Computed values

In6Se5S (Cm), sheet, 1 layer by PBE+D3(BJ) → electron effective mass m* 0.19 m_0
molybdomenite (PbSeO3), two-dimensional (2D) nanosheet, 2 layers thick by PBE+rVV10L → electron effective mass m* 0.57 m_0
W2MoS4Se2 (Cm) by DFT-PBE (remark: doubtful) → electron effective mass m* 0.59 m_0
ordered In0.5Ga0.5S0.5Te0.5 (C2) by DFT-PBE → electron effective mass m* 0.53 m_0
ordered In0.75Ga0.25Se (Pm) by PBE+D3 (remark: doubtful: the gap is so narrow that the bands may be inverted) → electron effective mass m* 0.07 m_0
ordered Ge0.5Si0.5O2 (C2) by DFT-r2SCAN → electron effective mass m* 0.61 m_0
TiNiCl6 (R3), two-dimensional (2D) nanosheet, thickness 1 layer by rev-vdW-DF2 (remark: doubtful) → electron effective mass m* 5.53 m_0
ordered MgGe0.5Si0.5N2 (P21) by DFT-PBEsol → electron effective mass m* 0.30 m_0
antifluorite Rb2S (Fm-3m) by optB88-vdW → electron effective mass m* 0.32 m_0
α-PbO, two-dimensional (2D) nanosheet, 2 layers thick by DFT (LDA) → electron effective mass m* 0.48 m_0
P2S3 (P-1) by PBE+D3(BJ) → electron effective mass m* 1.01 m_0
AlGa3B2P6 (Pm) by PW91 → electron effective mass m* 0.49 m_0
ordered Cd0.25Zn0.75Se0.125S0.625Te0.25 (Cmm2) by PBE+D3(BJ) → electron effective mass m* 0.12 m_0
NaSbSeTe (R3m) by DFT-PBEsol → electron effective mass m* 0.14 m_0
InLiS2 (R3m) by DFT-PBEsol → electron effective mass m* 0.38 m_0
Ni2LuYSb2 (P-4m2) by DFT-PBEsol (remark: doubtful: the gap is so narrow that the bands may be inverted) → electron effective mass m* 0.73 m_0
AlLuO3 (R3c) by mBJ → electron effective mass m* 0.47 m_0
ordered Hf0.25Zr0.5Ti0.25SO (C2) by WC (remark: doubtful) → electron effective mass m* 0.54 m_0
Mg2CdIn2SiO8 (Cm) by DFT-PBE → electron effective mass m* 0.26 m_0
ordered Zn0.75Cd0.25Se0.5S0.5 (Pm) by revPBE+D3 → electron effective mass m* 0.14 m_0
ordered YSc0.5In1.5AlN4 (Pm) by DFT-PBEsol (remark: doubtful) → electron effective mass m* 0.26 m_0
Se2S7 (P1) by PBE+D3(BJ) (remark: doubtful) → electron effective mass m* 1.82 m_0
MgZnGe2O6 (R3) by PBE+D3(BJ) → electron effective mass m* 0.28 m_0
In4GaBP3As3 (Cm) by DFT-r2SCAN (remark: doubtful) → electron effective mass m* 0.07 m_0
smithsonite (ZnCO3) (R-3c) by PBE+D3(BJ) → electron effective mass m* 0.69 m_0
ordered Sc0.5In0.5N (C2/m) by DFT-PBEsol (remark: doubtful) → electron effective mass m* 0.63 m_0
BN (Fmm2) by non-SCC DFTB+LJ (tight binding) → electron effective mass m* 0.73 m_0
Sc2InGa2N5 (Cm) by DFT-PBE → electron effective mass m* 0.20 m_0
Sb2S3 (Pnma) by PBE+D3(BJ) → electron effective mass m* 0.52 m_0
ordered Al0.5Ga0.5BP2 (P-42m) by DFT-PBEsol → electron effective mass m* 0.33 m_0
ordered Hg0.5Zn0.5SO4 (Pm) by PW91 → electron effective mass m* 0.43 m_0
ZnCd4Se5 (Cm) by DFT-PBE → electron effective mass m* 0.06 m_0